crystal, system, method, remark, result
amorphous HfO2 with 6.7 OH/nm², "reaction O-H* + HfCp(OMe)3 → O-Hf(C5H5)(OMe)2* + MeOH (HfCp(OMe)3 = (cyclopentadienyl)trimethoxohafnium) at a full inhibitor layer of aniline (bound by aniline + OH* → C6H6N* + H2O; 4.2 per nm²), surface cell area 1.19 nm², p = 10 Pa", transition-state theory on ωB97M-V//r²SCAN+rVV10, "not checked against measurements; a surface atom is drawn up, over an unknown barrier; an unconfirmed saddle; one patch of a glass that a learned potential made; with estimated vibrations", base-10 logarithm of the unimolecular rate constant from the adsorbed state in s⁻¹ at 250 °C -15.2
"Si0.5Ge0.5(100) surface in which each Si–Ge dimer has OH on Si and H on Ge, with the OH alternating between the two sides of the row", "reaction O-[C3H9Si]* + Ru(EtCp)2 → O-Ru(EtCp)* + [C3H9Si]EtCp (Ru(EtCp)2 = bis(ethylcyclopentadienyl)ruthenium) at a full inhibitor layer of (dimethylamino)trimethylsilane (bound by SiMe3(NMe2) + H* → SiC3H9* + C2H7N; 3.3 per nm²), less one molecule per cell,, surface cell area 1.22 nm², p = 10 Pa", transition-state theory on optB88-vdW//r²SCAN+rVV10, "not checked against measurements; from a constrained structure, not a true saddle; one random arrangement of the alloy; with estimated vibrations", base-10 logarithm of the unimolecular rate constant from the adsorbed state in s⁻¹ at 250 °C -38.0
amorphous SiO2 with 4.1 OH/nm², "reaction O-[C5H10F3Si]* + Ru(EtCp)2 → O-Ru(EtCp)* + [C5H10F3Si]EtCp (Ru(EtCp)2 = bis(ethylcyclopentadienyl)ruthenium) at a full inhibitor layer of (dimethylamino)dimethyl(3,3,3-trifluoropropyl)silane (bound by SiMe2(C2H4CF3)(NMe2) + H* → SiC5H10F3* + C2H7N; 2.1 per nm²), surface cell area 1.45 nm², p = 10 Pa", transition-state theory on HSE06-D3(BJ)//r²SCAN+rVV10, not checked against measurements; a higher saddle may lie on the way; one patch of a glass that a learned potential made; the slab has a lower form; with estimated vibrations, base-10 logarithm of the unimolecular rate constant from the adsorbed state in s⁻¹ at 250 °C -24.3
clean copper (110) surface, "reaction [C6H6N]* + MoCl5 → Cl* + [C6H6N]MoCl4* at a full inhibitor layer of aniline (bound by aniline → C6H6N* + ½ H2; 3.7 per nm²), surface cell area 1.08 nm², p = 10 Pa", transition-state theory on optB88-vdW//r²SCAN+rVV10, "not checked against measurements; a lower path may exist; an unconfirmed saddle; each molecule is taken to wait as the bound ion; the adsorbed precursor is ionized, so this holds only at about one per cell; with estimated vibrations", base-10 logarithm of the unimolecular rate constant from the adsorbed state in s⁻¹ at 400 °C 4.5
"NH2/NH-terminated amorphous Si3N4 (4.3 NH2/nm², 4.3 NH/nm²)", "reaction [C6H5O]* + HfCl4 → Cl* + [C6H5O]HfCl3 at a full inhibitor layer of phenol (bound by phenol → C6H5O* + H*; 1.7 per nm²), surface cell area 1.16 nm², p = 10 Pa", transition-state theory on optB88-vdW//r²SCAN+rVV10, not checked against measurements; its edge-sharing tetrahedra may be unusually reactive; one patch of a glass that a learned potential made; the slab has a lower form; with estimated vibrations, base-10 logarithm of the unimolecular rate constant from the adsorbed state in s⁻¹ at 250 °C -6.7
pristine (100) surface of TiN, "reaction [C6H5N]H* + LaCp3 → [C6H5N]La(C5H5)2* + CpH (LaCp3 = tris(cyclopentadienyl)lanthanum) at a full inhibitor layer of aniline (bound by aniline → C6H6N* + ½ H2; 4.5 per nm²), less one molecule per cell,, surface cell area 1.78 nm², p = 10 Pa", transition-state theory on rev-vdW-DF2//r²SCAN+rVV10, "not checked against measurements; from a constrained structure, not a true saddle; with estimated vibrations", base-10 logarithm of the unimolecular rate constant from the adsorbed state in s⁻¹ at 250 °C -15.2
clean (001) surface of C54-type TiSi2, "reaction Ru(C6H6)(chd) → Ru(C6H6)* + chd* (Ru(C6H6)(chd) = (benzene)(1,3-cyclohexadiene)ruthenium), surface cell area 1.57 nm², p = 10 Pa", transition-state theory on optB88-vdW//r²SCAN+rVV10, "r2SCAN+rVV10 missed its lab check on sticking probabilities; from a constrained structure, not a true saddle; the adsorbed molecule has a nearly broken bond; the slab has a lower form; with estimated vibrations", base-10 logarithm of the unimolecular rate constant from the adsorbed state in s⁻¹ at 250 °C 7.4
"ZnO(0001) (wurtzite, hydroxylated, bridging OH 5.6/nm²)", "reaction [C6H5N]H* + Ru(EtCp)2 → [C6H5N]Ru(EtCp)* + EtCpH (Ru(EtCp)2 = bis(ethylcyclopentadienyl)ruthenium) at a full inhibitor layer of aniline (bound by aniline + OH* → C6H6N* + H2O; 4.9 per nm²), less one molecule per cell,, surface cell area 1.44 nm², p = 10 Pa", transition-state theory on optB88-vdW//r²SCAN+rVV10, "not checked against measurements; from a constrained structure, not a true saddle; the polar slab has an unscreened field; with estimated vibrations", base-10 logarithm of the unimolecular rate constant from the adsorbed state in s⁻¹ at 250 °C -46.1